* Mg3CdSe4 (120) surface in Pmn2_1, No. 31: DFT (r2SCAN) surface energy σ 0.45 J/m^2
* TaVO5 (011) surface in Pnma, No. 62: DFT (r2SCAN) surface energy σ 0.69 J/m^2
* YPt2B (11-20) surface in P6_222, No. 180: DFT (r2SCAN) surface energy σ 1.71 J/m^2
* Cu2Au5Al (031) surface in Pbam, No. 55: DFT (r2SCAN) surface energy σ 1.08 J/m^2